DFT results

Task: estimate the LAK on r²SCAN geometries result for iodine-doped ZnTe (F-43m) with a dopant concentration of 2.8×10²⁰ atoms/cm³ (1.56% of the tellurium replaced) (non-SOC calculation, ordered array of charge-neutral dopants, undoped r2SCAN+rVV10 cell parameters) (remark: the same calculation in HSE06 missed its lab check; the sampled k-points may miss some valleys).
Answer: E_F − E_V 2.519 eV, shift of the absorption edge to higher energy 0.424 eV, m*_e,opt 0.240 m_e and ħω_p 1.26 eV

Task: estimate the HSE06 on r²SCAN geometries result for the F-43m phase of BAs with C-for-B substitution at 6.25% of the B positions (doping level 2.3×10²¹ cm⁻³) (without spin-orbit coupling, periodic arrangement of neutral dopant atoms, undoped bulk r2SCAN cell dimensions) (remark: this method missed its lab check; the band is ill-defined at some k-points; the Fermi level is uncertain).
Answer: E_F − E_V 2.118 eV